First-principles data

According to PBEsol, the (010) surface of In4AlAs2Sb3 (Cm) (6.7 Å film) has a surface energy of 0.53 J m-2. According to WC, a (100)-oriented surface of HgCd₂Te₃ (I4̄m2) (d_slab = 4.7 Å) (remark: doubtful: it includes the strain energy of another functional's geometry) has a surface energy of 0.19 J m-2. According to PBEsol, a (100)-oriented surface of wurtzite-derived magnesium germanium nitride (d_slab = 13.7 Å) has a surface energy of 1.76 J m-2. According to PBEsol, the (001) surface of Pd4Se (P-421c) (8.5 Å film) has a surface energy of 1.42 J m-2. According to PW91, a (112̄0)-oriented surface of VTaC (P3m1) (d_slab = 6.1 Å) (remark: doubtful: it includes the strain energy of another functional's geometry) has a surface energy of 3.34 J m-2. At the PBE level, a (010)-oriented surface of SnGe₂N₄ (P2₁/m) (d_slab = 8.1 Å) shows a surface energy of 1.63 J m-2. According to PET-OMAD-S (machine-learned potential), a (010)-oriented surface of Ga₂ZrScGe₂ (Amm2) (d_slab = 3.9 Å) has a surface energy of 1.30 J m-2. At the LDA level, a (100)-oriented surface of ordered PtGe₀.₅Si₀.₅ (Pmma) (d_slab = 4.9 Å) (remark: doubtful: it includes the strain energy of another functional's geometry) shows a surface energy of 0.91 J m-2. According to LDA, a (100)-oriented surface of TiGeSb (P4/nmm) (d_slab = 7.4 Å) (remark: doubtful: it includes the strain energy of another functional's geometry) has a surface energy of 1.58 J m-2. At the PET-OMAD-S (machine-learned potential) level, a (100)-oriented surface of ordered W₀.₅Mo₀.₅Si₂ (C2/m) (d_slab = 7.8 Å) shows a surface energy of 2.45 J m-2. According to PET-MAD-S 1.6 (machine-learned potential), a (010)-oriented surface of MgCaF₄ (Cmmm) (d_slab = 7.1 Å) has a surface energy of 0.56 J m-2. According to MEAM (force field), a (001)-oriented surface of titanium nitride (d_slab = 18.9 Å) has a surface energy of 1.77 J m-2. At the PET-OMAD-S (machine-learned potential) level, a (112̄0)-oriented surface of Sn₃CuAu₂ (R3̄c) (d_slab = 11.1 Å) shows a surface energy of 0.72 J m-2. According to PBEsol, a (001)-oriented surface of PtSc₂ (Pnma) (d_slab = 8.3 Å) (remark: doubtful: it includes the strain energy of another functional's geometry) has a surface energy of 1.54 J m-2. At the PBE level, a (100)-oriented surface of ordered GaP₀.₅Sb₀.₅ (Pmn2₁) (d_slab = 6.2 Å) shows a surface energy of 0.44 J m-2. According to PBEsol, a (101̄0)-oriented surface of Co₂Rh (P3̄m1) (d_slab = 11.3 Å) (remark: doubtful: it includes the strain energy of another functional's geometry) has a surface energy of 2.62 J m-2. At the MACE-MPA-0 (machine-learned potential) level, a (010)-oriented surface of ordered RuP₀.₅As₀.₅ (Pmc2₁) (d_slab = 6.5 Å) shows a surface energy of 1.73 J m-2. At the PBE level, the (11-20) surface of ZrNbC2 (R-3m) (9.7 Å film) shows a surface energy of 3.12 J m-2. At the PBE level, the (100) surface of LaSi2TaO8 (I-4m2) (3.4 Å film) (remark: doubtful: it includes the strain energy of another functional's geometry) shows a surface energy of 0.77 J m-2. According to PBEsol, a (100)-oriented surface of HInO₂ (Pmn2₁) (d_slab = 4.9 Å) has a surface energy of 1.37 J m-2. At the MACE-MPA-0 (machine-learned potential) level, a (112̄0)-oriented surface of wurtzite gallium arsenide (d_slab = 10.2 Å) shows a surface energy of 0.52 J m-2. In experiments on GaAs (F-43m), the surface energy is 0.76 J/m² (single crystal, (110) face, double cantilever beam). At the LDA level, the (100) surface of WGeSi (I4mm) (9.8 Å film) (remark: doubtful: it includes the strain energy of another functional's geometry) shows a surface energy of 2.65 J m-2. At the PBEsol+D3(BJ) level, a (112̄0)-oriented surface of ordered Mg₀.₂₅Zn₀.₇₅O (P3m1) (d_slab = 8.1 Å) (remark: doubtful: it includes the strain energy of another functional's geometry) shows a surface energy of 1.62 J m-2. At the PET-OMat-S (machine-learned potential) level, a (110)-oriented surface of beta1-ZnNi (d_slab = 7.5 Å) shows a surface energy of 1.60 J m-2.